Computed values

[r2SCAN] Zr3Ir electrode on a-ZrO2 (remark: a learned potential made the glass; this method failed a lab check: effective work function on HfO₂): eWF = 3.68 eV
[HSE06 with r2SCAN's spin-orbit shift] 2D heterostructure Cu2WS4/PtSe2: calculated band gap E_g of PtSe2 = 1.74 eV, calculated band gap E_g of Cu2WS4 = 2.48 eV
[r2SCAN with HSE06 band edges] Pt2Si/InGaAs2(110) interface (remark: this method failed a lab check: a barrier's change between two contacts on one III–V crystal; this method failed a lab check: a barrier's change between two nitrides or other such compounds on Si or Ge): barrier height Φ_Bn = -0.0678 eV, barrier height Φ_Bp = 0.587 eV
[r2SCAN+rVV10] tetragonal TbPO4(100) grown on cubic ZrO2(111): work of separation (WoS) = 1.49 J/m^2, minimum interfacial distance = 2.15 Å, interface dipole = 0.378 eV
[r2SCAN+rVV10] Fm-3m Ar(111) on P63/mmc WSe2(0001): work of separation (WoS) = 0.135 J/m^2, minimum interfacial distance = 3.81 Å, interface dipole = -0.0732 eV
[r2SCAN+rVV10 with HSE06 band edges] orthorhombic TiSi(210) on top of tetragonal Ba2HfS4(001) (remark: this method failed a lab check: a barrier's change between two metals on one substrate): barrier height Φ_Bn = -0.147 eV, barrier height Φ_Bp = 1.77 eV
[r2SCAN+rVV10 with HSE06 band edges] Au(111)/ZrSiO4(101): barrier height Φ_Bn = 3.74 eV
[HSE06] spinel zinc gallate (Fd-3m, #227): calculated minimum vertical gap between the valence and conduction bands = 4.61 eV
[r2SCAN+rVV10] cubic NaBr(110) grown on tetragonal CuGaS2(110): work of separation (WoS) = 0.390 J/m^2, minimum interfacial distance = 2.51 Å, interface dipole = -1.51 eV
[r2SCAN+rVV10 with HSE06 band edges] 2D heterostructure CH/BiOBr (remark: unreliable, as it has next to no gap): conduction band offset E_c(CH) − E_c(BiOBr) = 3.53 eV
[r2SCAN+rVV10 with HSE06 band edges] cubic SrN2O6(100) deposited on orthorhombic CaTiO3(010): valence band offset E_v(SrN2O6) − E_v(CaTiO3) = -1.21 eV, conduction band offset E_c(SrN2O6) − E_c(CaTiO3) = 0.649 eV
[r2SCAN+rVV10] cubic RbMnF3(100) grown on cubic BaSnO3(100): work of separation (WoS) = 1.79 J/m^2, minimum interfacial distance = 2.01 Å, interface dipole = 1.50 eV
[r2SCAN+rVV10 with HSE06 band edges] Fm-3m ScS(100) on F-43m GaAs(100) (remark: this method failed a lab check: a barrier's change between two metals on one substrate): barrier height Φ_Bn = 0.494 eV, barrier height Φ_Bp = 0.812 eV
[r2SCAN] Mg3Ti on amorphous Al2O3 (remark: a learned potential made the glass; this method failed a lab check: effective work function on HfO₂): eWF = 3.36 eV
[r2SCAN+rVV10] 1L MoTe2/Cd(0001): unrelaxed work of separation W_sep = 0.468 J/m^2, monolayer–substrate separation = 3.41 Å, work function Φ of the contact = 3.89 eV, vacuum level change (sheet-covered minus bare surface) = 0.166 eV
[r2SCAN+rVV10] WS2 on WSSe: interlayer binding energy per unit area = 18.0 meV/Å², interlayer distance d = 3.54 Å, interface dipole = 0.0420 eV
[r2SCAN+rVV10] rhombohedral NaLuS2(10-14) grown on cubic CaF2(110), fit 2: work of separation (WoS) = 0.989 J/m^2, minimum interfacial distance = 2.20 Å, interface dipole = 1.48 eV
[r2SCAN+rVV10] hexagonal Co(0001) grown on hexagonal Cd(0001): work of separation (WoS) = 2.06 J/m^2, minimum interfacial distance = 2.60 Å, work function difference (Co minus Cd) = 0.976 eV
[r2SCAN+rVV10 with HSE06 band edges] rhombohedral CuRhO2(01-12) deposited on cubic MgRh2O4(100): valence band offset E_v(CuRhO2) − E_v(MgRh2O4) = 0.613 eV, conduction band offset E_c(CuRhO2) − E_c(MgRh2O4) = -0.213 eV
[r2SCAN+rVV10] rhombohedral GeTe(11-20) grown on monoclinic ZrS3(001): work of separation (WoS) = 0.273 J/m^2, minimum interfacial distance = 3.53 Å, interface dipole = -0.0900 eV
[r2SCAN] B2 CoFe (Pm-3m, #221): net magnetization = 2.41 Bohr magnetons per atom; vs expt.: saturation moment per atom = 2.35 μB (CuZn type, 0 K, ordered state)
[r2SCAN+rVV10] cubic ScAl3(100) grown on orthorhombic AgCuS(010): minimum interfacial distance = 2.52 Å, interface dipole = -1.59 eV
[r2SCAN+rVV10] orthorhombic RuAl2(111) grown on orthorhombic Ca2Ge(100), fit 3: work of separation (WoS) = 1.76 J/m^2, minimum interfacial distance = 2.57 Å, interface dipole = 2.17 eV
[r2SCAN+rVV10] 1L arsenene/ZrN(100) (remark: the sheet didn't stay whole): unrelaxed work of separation W_sep = 1.42 J/m^2, monolayer–substrate separation = 2.91 Å, work function Φ of the contact = 2.21 eV, vacuum level change (sheet-covered minus bare surface) = 1.63 eV
[r2SCAN+rVV10] W(110) on Ga-ended Ti2GaC(0001) (211 MAX structure): interfacial cleavage energy = 4.72 J/m^2, work of adhesion (capped at twice the metal surface energy) = 4.72 J/m^2, angle of contact = 78.0 degrees, equilibrium interfacial distance d_0 = 2.12 Å
[r2SCAN+rVV10 with HSE06 band edges] P4/nmm ZrS(001) on Fm-3m LiCl(100) (remark: this method failed a lab check: a barrier's change between two metals on one substrate): barrier height Φ_Bn = 2.56 eV, barrier height Φ_Bp = 5.34 eV
[r2SCAN+rVV10] cubic Ag(110) grown on tetragonal CaCrO4(100): minimum interfacial distance = 2.27 Å, interface dipole = -1.02 eV
[r2SCAN+rVV10] monoclinic CuAl(001) grown on orthorhombic NiSi(111): work of separation (WoS) = 3.25 J/m^2, minimum interfacial distance = 2.26 Å, work function difference (CuAl minus NiSi) = -0.0870 eV
[r2SCAN+rVV10 with HSE06 band edges] cubic Ho2O3(110) deposited on rhombohedral ZnTiO3(10-14) (remark: 4f levels left out): valence band offset E_v(Ho2O3) − E_v(ZnTiO3) = 0.664 eV, conduction band offset E_c(Ho2O3) − E_c(ZnTiO3) = 1.44 eV
[r2SCAN+rVV10] hexagonal Ti5Si3(10-10) grown on cubic Pd(111), fit 2: work of separation (WoS) = 5.32 J/m^2, minimum interfacial distance = 2.36 Å, work function difference (Ti5Si3 minus Pd) = -1.35 eV
[r2SCAN+rVV10 with HSE06 band edges] Pb(111)/MgF2(101): barrier height Φ_Bn = 2.56 eV
[r2SCAN+rVV10] hexagonal SrAg5(0001) grown on cubic ZnGa2O4(111) (remark: this method failed a lab check: work of separation): work of separation (WoS) = 2.63 J/m^2